| formula | symmetry | system | functional | remark | incompressibility [GPa] |
|---|---|---|---|---|---|
| GaAl₆Sb₄As₃ | R3m | - | PET-MAD-S 1.6 (machine-learned potential) | - | 57 |
| CdZn₃Se₃Te | R3m | - | PET-OMAD-S (machine-learned potential) | - | 55 |
| MgSnF6 | R-3 | - | PBEsol+D3 | doubtful: it relaxed to a cell whose proportions differ from the given one's by over 8% | 48 |
| Ta₆FeBi₂ | P6̄2m | - | MACE-MPA-0 (machine-learned potential) | - | 176 |
| CaTaNO2 | P4mm | - | HISS+SOC | - | 114 |
| La2MnIr4As3 | P-4m2 | - | SevenNet-l3i5 (machine-learned potential) | not the ground state | 129 |
| Cu3IrZn8 | Pm-3m | - | r2SCAN meta-GGA | - | 93 |
| Nb₄CoPt₃Al₄ | Pm | - | MACE-MPA-0 (machine-learned potential) | - | 194 |
| BiTl₂FeO₆ | R3 | - | DFT (PBEsol) | not the ground state | 123 |
| CoCu | Pmma | pressure: 20 GPa | r2SCAN meta-GGA | - | 272 |
| Nb₆ZnBi₂ | P6̄2m | keeping the Zr₆ZnBi₂ lattice | PET-MAD-S 1.6 (machine-learned potential) | - | 55 |
| Ir2PtAl3 | P4/mmm | on the lattice of Co2PtAl3 | DFT (PBEsol) | - | 367 |
| Si₃C₂Sn | P3m1 | - | DFT (PBEsol) | - | 125 |
| NiF3 | Pm-3m | - | r2SCAN meta-GGA | - | 119 |
| TiPt₂Se₃Te₃ | P3m1 | keeping the HfPt₂Se₃Te₃ lattice | rVV10 | - | 37 |
| MgSc₄Ir₂ | R3̄m | - | HSE06 hybrid DFT | - | 107 |